compound & space group & method & lowest optical phonon at the zone centre (negative if imaginary) [cm⁻¹] & mean lattice thermal conductivity at 300 K [W/(m K)] & lattice thermal conductivity across the c axis at 300 K [W/(m K)] & mean lattice thermal conductivity at 300 K with a single isotope of each element [W/(m K)] \\
\hline
Cd3HgZn2Te6 & P3m1 & PBEsol & 18.02 & 2.410 & 2.710 & 2.437 \\